formula, symmetry, functional, transverse elastic wave velocity in the polycrystal [km s⁻¹], θ_D from elastic constants [K]
TaNbPt2Si2, Pmn21, PET-OMat-S (machine-learned potential), 2.578, 345.9
Cu4Cd2TiSnSe4Te4, Amm2, PET-OMat-S (machine-learned potential), 1.700, 189.0
Cs2Ti2Te3Se, P1, SevenNet-0 (machine-learned potential), 0.863, 83.20
Ti2CuAl3, P63/mmc, DFT-PBEsol, 4.587, 613.3
Cs2ZnSnTe3Se, Cm, DFT-r2SCAN, 1.411, 139.3
CdHg4SeTe4, P1, PET-MAD-S 1.6 (machine-learned potential), 1.292, 133.4
Mg4Pd6SnPb, C2/m, PET-OMAD-S (machine-learned potential), 1.836, 242.2
La3NdS4F4, I4mm, SevenNet-0 (machine-learned potential), 2.572, 321.3